Calculated properties

compound	symmetry	case	measured	theory	theoretical band gap [eV]
Si5GeN8	Cc	+1% biaxial strain in the (001) plane	-	GFN1-xTB (tight binding)	3.9
orthorhombic ordered Sn₀.₅Si₀.₅O₂	#65	ε_biax = +0.8% in the (001) plane	-	WC	2.0
trigonal GaAl₂	#164	sheared by +4.5% between the [11̄00] and [0001] axes	-	PBEsol	0.0
bismuth(III) telluride (Bi₂Te₃)	-	free-standing 2D crystal	-	HSE06	1.5
Zn2STe	P3m1	at 1 GPa	ZnS0.5Te0.5 (alloy) at ambient pressure: band gap = 2.36 eV	PBE	0.3
monoclinic PbWS₂Se₂	#10	-	-	LDA (VWN)	0.0
trigonal MnNiTe₂	#164	-	-	PBEsol	0.0
InGaAlP3	P3m1	-	-	GW (G₀W₀@LDA)	1.9